Computed values

ωB97M(2)//PBE0-D3(BJ) gives the gas-phase reaction Se(NHtBu)2 → Se(NHtBu) + NHtBu (remark: not checked against measurements) a BDE at 298 K of 214.1 kJ/mol. PBE0-D3(BJ) gives the gas-phase reaction Ge(nacnac)2 → Ge(nacnac) + nacnac (nacnac: N,N'-dimethyl-2,4-pentanediiminato) (remark: not checked against measurements; a ground state's spin is unsure) a BDE at 298 K of 141.3 kJ/mol and a ΔS of reaction at T = 298 K and p = 1 bar of 226 J/(mol K). ωB97M(2)//PBE0-D3(BJ) predicts that the gas-phase reaction PMeCl2 → PCl2 + Me has a BDE at 298 K of 301.1 kJ/mol. ωB97M-V//PBE0-D3(BJ) predicts that the gas-phase reaction ReCp(CO)2(PH3) → ReCp(CO)(PH3) + CO (remark: not checked against measurements; a ground state's spin is unsure) has a BDE at 298 K of 283.9 kJ/mol, a free energy change ΔG for the reaction at 298 K, 1 bar of 237 kJ/mol, a free energy change ΔG for the reaction at 500 K, 1 bar of 203 kJ/mol and a free energy change ΔG for the reaction at 700 K, 1 bar of 170 kJ/mol. CCSD(T)//PBE0-D3(BJ) gives the gas-phase reaction AgCl(PMe3) → AgCl + PMe3 (remark: not checked against measurements) a BDE at 298 K of 183.9 kJ/mol. ωB97M-V//PBE0-D3(BJ) predicts that the gas-phase reaction Ir(allyl)(cod) → Ir(cod) + allyl (cod: 1,5-cyclooctadiene) (remark: not checked against measurements) has a BDE at 298 K of 381.1 kJ/mol, a free energy change ΔG for the reaction at 298 K, 1 bar of 323 kJ/mol, a free energy change ΔG for the reaction at 500 K, 1 bar of 282 kJ/mol and a free energy change ΔG for the reaction at 700 K, 1 bar of 241 kJ/mol. ωB97M(2)//PBE0-D3(BJ) predicts that the gas-phase reaction CoCp(C2Me2)(CO) → CoCp(C2Me2) + CO (C2Me2: 2-butyne) (remark: this method missed its lab check; far from the other functionals; a ground state's spin is unsure) has a BDE at 298 K of 255.2 kJ/mol. CCSD(T)//PBE0-D3(BJ) gives the gas-phase reaction PbEt2 → PbEt + Et a BDE at 298 K of 165.2 kJ/mol. PBE0-D3(BJ) gives the gas-phase reaction GeCl(OH)3 → Ge(OH)3 + Cl a BDE at 298 K of 396.9 kJ/mol and a ΔS of reaction at T = 298 K and p = 1 bar of 138 J/(mol K). ωB97M(2)//PBE0-D3(BJ) predicts that the gas-phase reaction TeH(SMe) → TeH + SMe (remark: not checked against measurements; spin-orbit coupling is treated only roughly) has a BDE at 298 K of 204.4 kJ/mol. CCSD(T)//PBE0-D3(BJ) gives the gas-phase reaction TiMe4 → TiMe3 + Me a BDE at 298 K of 267.8 kJ/mol. r²SCAN-D4//PBE0-D3(BJ) gives the gas-phase reaction Cu(acac)(NH3) → Cu(acac) + NH3 (acac: acetylacetonato) (remark: this method missed its lab check) a BDE at 298 K of 126.0 kJ/mol.